Compound	Space group	Theory	Computed band gap [eV]
trigonal AlSi10C12P	P3	HSE06	3.10